Relaxed structures from a DFT study of the reaction O3* → O2* + O* on Rh(211) precovered with 1.7 hfac per nm²

They can include metastable forms and reference structures, such as a clean host or a free molecule. Learned potentials proposed many of the starting structures, and made any amorphous part.

A slab (C15F18H3O6Rh120), relaxed in rev-vdW-DF2 with the first 60 atoms held:
162
Lattice="13.4753 0 0 -2.6951 13.2031 0 0 0 27.5" pbc="T T F"
Rh 6.738 0 6
Rh -0.27 1.32 6
Rh 6.199 2.641 6
Rh -0.808 3.961 6
Rh 5.66 5.281 6
Rh -1.347 6.601 6
Rh 5.121 7.922 6
Rh -1.887 9.242 6
Rh 4.582 10.562 6
Rh -2.426 11.883 6
Rh 2.156 0.44 6.778
Rh 8.624 1.76 6.778
Rh 1.617 3.081 6.778
Rh 8.085 4.401 6.778
Rh 1.078 5.721 6.778
Rh 7.546 7.042 6.778
Rh 0.539 8.362 6.778
Rh 7.007 9.682 6.778
Rh 0 11.002 6.778
Rh 6.468 12.323 6.778
Rh 11.05 0.88 7.556
Rh 4.043 2.2 7.556
Rh 10.511 3.521 7.556
Rh 3.504 4.841 7.556
Rh 9.972 6.161 7.556
Rh 2.965 7.482 7.556
Rh 9.433 8.802 7.556
Rh 2.426 10.122 7.556
Rh 8.894 11.443 7.556
Rh 1.887 12.763 7.556
Rh 0 0 8.334
Rh 6.468 1.32 8.334
Rh -0.539 2.641 8.334
Rh 5.929 3.961 8.334
Rh -1.078 5.281 8.334
Rh 5.39 6.601 8.334
Rh -1.617 7.922 8.334
Rh 4.851 9.242 8.334
Rh -2.156 10.562 8.334
Rh 4.312 11.883 8.334
Rh 8.894 0.44 9.112
Rh 1.887 1.76 9.112
Rh 8.355 3.081 9.112
Rh 1.347 4.401 9.112
Rh 7.816 5.721 9.112
Rh 0.808 7.042 9.112
Rh 7.277 8.362 9.112
Rh 0.27 9.682 9.112
Rh 6.738 11.002 9.112
Rh -0.269 12.323 9.112
Rh 4.312 0.88 9.89
Rh 10.78 2.2 9.89
Rh 3.773 3.521 9.89
Rh 10.241 4.841 9.89
Rh 3.234 6.161 9.89
Rh 9.702 7.482 9.89
Rh 2.695 8.802 9.89
Rh 9.163 10.122 9.89
Rh 2.156 11.443 9.89
Rh 8.624 12.763 9.89
Rh 13.187 1.319 10.649
Rh 12.111 6.598 10.647
Rh 5.095 7.915 10.646
Rh 4.561 10.562 10.646
Rh 6.717 0.001 10.654
Rh 6.17 2.635 10.663
Rh 12.648 3.954 10.653
Rh 5.639 5.273 10.653
Rh 11.571 9.24 10.652
Rh 11.024 11.879 10.653
Rh 2.129 0.437 11.401
Rh 8.597 1.762 11.398
Rh 1.594 3.081 11.424
Rh 8.06 4.397 11.392
Rh 1.052 5.712 11.415
Rh 7.517 7.036 11.401
Rh 0.526 8.355 11.387
Rh 6.977 9.672 11.4
Rh -0.024 11.002 11.395
Rh 6.45 12.317 11.387
Rh 11.05 0.879 12.183
Rh 10.511 3.547 12.212
Rh 3.502 4.825 12.196
Rh 9.973 6.17 12.178
Rh 2.972 7.484 12.22
Rh 9.438 8.796 12.206
Rh 2.429 10.124 12.178
Rh 8.895 11.411 12.214
Rh 1.89 12.766 12.218
Rh 4.046 2.185 12.251
Rh 6.481 1.326 13.033
Rh -0.539 2.641 13.022
Rh 5.938 3.955 13.032
Rh 12.393 5.291 13.005
Rh 5.401 6.601 13.014
Rh -1.601 7.921 13.011
Rh 4.846 9.25 13.005
Rh -2.146 10.555 13.028
Rh 4.328 11.894 13.006
Rh 10.764 13.197 13.023
Rh 8.883 0.441 13.688
Rh 1.853 1.72 13.688
Rh 8.366 3.091 13.703
Rh 1.32 4.416 13.745
Rh 7.786 5.703 13.683
Rh 0.822 7.069 13.689
Rh 7.237 8.372 13.689
Rh 0.239 9.671 13.679
Rh 6.724 11.008 13.691
Rh -0.315 12.317 13.691
Rh 10.742 2.17 14.422
Rh 3.243 6.163 14.444
Rh 8.565 12.77 14.418
Rh 4.268 0.847 14.478
Rh 3.708 3.502 14.517
Rh 10.209 4.84 14.489
Rh 9.647 7.456 14.458
Rh 2.655 8.814 14.465
Rh 9.136 10.126 14.464
Rh 2.122 11.416 14.464
O 0.809 4.265 15.804
O 10.618 5.559 16.322
C 10.418 6.874 16.336
O 3.16 9.478 16.287
C 2.966 10.79 16.313
C 3.845 4.529 16.445
O 3.446 5.787 16.391
F 5.339 11.057 16.404
C 2.94 3.386 16.547
C 1.505 3.517 16.529
F -0.689 7.119 16.502
C 9.033 7.357 16.515
O 8.913 9.783 16.51
C 1.592 11.292 16.513
O 4.136 0.499 16.555
F 6.129 5.217 16.579
F 11.61 8.955 16.647
F 4.141 12.873 16.64
H 8.354 6.54 16.786
H 0.91 10.486 16.815
C 11.615 7.631 16.934
C 4.175 11.543 16.89
F 5.709 3.113 17.018
C 8.583 8.653 16.954
F 0.894 1.3 17.114
H 3.325 2.525 17.1
C 5.22 4.37 17.119
C 1.252 12.581 17.076
F 12.869 2.856 17.442
F 6.3 8.27 17.44
C 0.706 2.598 17.487
C 7.465 8.65 18.026
F 4.203 11.386 18.236
F 11.592 7.514 18.285
F -0.713 12.035 18.286
F 5.125 4.667 18.436
C 0.53 12.554 18.443
F 7.296 9.86 18.57
F 1.131 2.732 18.759
F 3.117 0.576 18.975
F 7.739 7.766 19.011
F 1.199 11.767 19.312
